DFT results

Within r²SCAN, an In atom (bonded to 6 O; 3.79 Å from the defect) at an O vacancy (charge +2; the missing O was bonded to 2 Ga and 1 Zn; nearest metals Ga at 2.5 Å, Ga at 2.9 Å, Zn at 3.0 Å, Ga at 3.6 Å and In at 3.8 Å) in amorphous InGaZnO4 of low density (4.75 g/cm³) (remark: such values missed their lab check, which had only other elements; a learned potential made the glass) is found to have a ¹¹⁵In quadrupolar coupling constant C_Q of -174 MHz and an asymmetry parameter of the nuclear quadrupole interaction of 0.44.